Al5Sb3Te3 (Cm) | the study of doping limits (r²SCAN, against HSE06's band edges) | p-type Fermi level limit above E_v 0.73 eV | n-type doping limit (E_CBM − E_F) 0.30 eV
chalcopyrite AgGaTe2 | the study of doping limits (r²SCAN+rVV10, against HSE06's band edges) | p-type Fermi level limit above E_v -0.29 eV | n-type doping limit (E_CBM − E_F) 0.531 eV
ZnHfN2 (Pna2_1, no. 33) | the study of doping limits (r²SCAN, against HSE06's band edges) | p-type Fermi level limit above E_v 1.50 eV | n-type doping limit (E_CBM − E_F) 0.95 eV
wurtzite AlN (P63mc) | the study of doping limits (r²SCAN, against HSE06's band edges) | p-type Fermi level limit above E_v 0.23 eV | n-type doping limit (E_CBM − E_F) -0.21 eV
chalcopyrite MgSiP2 (I-42d) | the study of doping limits (r²SCAN, against HSE06's band edges) | p-type Fermi level limit above E_v 0.29 eV | n-type doping limit (E_CBM − E_F) -0.44 eV
Zn2SeS (I-42d, no. 122) | the study of doping limits (r²SCAN, against HSE06's band edges) | p-type Fermi level limit above E_v -0.40 eV | n-type doping limit (E_CBM − E_F) -0.02 eV | lower of the n-type and p-type doping limits -0.40 eV
CaTm2Ge4O12 (P4/nbm, no. 125) | the study of doping limits (r²SCAN, against HSE06's band edges) | p-type Fermi level limit above E_v 2.63 eV | n-type doping limit (E_CBM − E_F) 1.43 eV
Na2BaTa2O7 (I4/mmm, no. 139) | the study of doping limits (r²SCAN, against HSE06's band edges) | p-type Fermi level limit above E_v 1.89 eV
Sn2O(CN2) (Pccn) | the study of doping limits (r²SCAN+rVV10, against HSE06's band edges) | p-type Fermi level limit above E_v -0.19 eV
BiSnSe2Br (C2/m, no. 12) | the study of doping limits (r²SCAN+rVV10, against HSE06's band edges) | p-type Fermi level limit above E_v 0.03 eV
Ag2SnTeS2 (Imm2, no. 44) | the study of doping limits (r²SCAN+rVV10, against HSE06's band edges) | p-type Fermi level limit above E_v -0.16 eV
AgHg2InSe4 (I-42m) | the study of doping limits (r²SCAN+rVV10, against HSE06's band edges) | p-type Fermi level limit above E_v 0.42 eV | n-type doping limit (E_CBM − E_F) -0.56 eV
NaLaTiO4 (P4/nmm) | the study of doping limits (r²SCAN, against HSE06's band edges) | p-type Fermi level limit above E_v 1.71 eV
SrCa4O5 (I4/m, no. 87) | the study of doping limits (r²SCAN, against HSE06's band edges) | p-type Fermi level limit above E_v 0.15 eV | n-type doping limit (E_CBM − E_F) -0.01 eV
CdGa4Sb4Se (Cm, no. 8) | the study of doping limits (r²SCAN, against HSE06's band edges) | p-type Fermi level limit above E_v -0.37 eV | n-type doping limit (E_CBM − E_F) -0.10 eV | larger of the n-type and p-type doping limits -0.10 eV
BaSn2P2 (P4_2mc, no. 105) | the study of doping limits (r²SCAN+rVV10, against HSE06's band edges) | p-type Fermi level limit above E_v 0.70 eV
ScNbNi2Sn2 (I-42d, no. 122) | the study of doping limits (r²SCAN, against HSE06's band edges) | p-type Fermi level limit above E_v 0.07 eV | n-type doping limit (E_CBM − E_F) -0.47 eV | lower of the n-type and p-type doping limits -0.47 eV
Sb6O8Se (R-3, no. 148) | the study of doping limits (r²SCAN, against HSE06's band edges) | p-type Fermi level limit above E_v 1.15 eV
Sm2Se2S (Pnma, no. 62) | the study of doping limits (r²SCAN+rVV10, against HSE06's band edges) | p-type Fermi level limit above E_v 0.08 eV | n-type doping limit (E_CBM − E_F) -1.54 eV
AgCd2AlTe4 (I-4, no. 82) | the study of doping limits (r²SCAN+rVV10, against HSE06's band edges) | p-type Fermi level limit above E_v 0.37 eV | n-type doping limit (E_CBM − E_F) 0.644 eV
Al2Se2S (Cc, no. 9) | the study of doping limits (r²SCAN+rVV10, against HSE06's band edges) | p-type Fermi level limit above E_v 0.49 eV | n-type doping limit (E_CBM − E_F) 0.58 eV
Zn4SeS3 (I-42m, no. 121) | the study of doping limits (r²SCAN+rVV10, against HSE06's band edges) | p-type Fermi level limit above E_v -0.33 eV | n-type doping limit (E_CBM − E_F) 0.12 eV
CaPbBi4Nb4O18 (Cm) | the study of doping limits (r²SCAN, against HSE06's band edges) | p-type Fermi level limit above E_v 1.68 eV | n-type doping limit (E_CBM − E_F) 1.09 eV
Zn2TiO4 (C2/m, no. 12) | the study of doping limits (r²SCAN, against HSE06's band edges) | p-type Fermi level limit above E_v 1.61 eV | n-type doping limit (E_CBM − E_F) 0.52 eV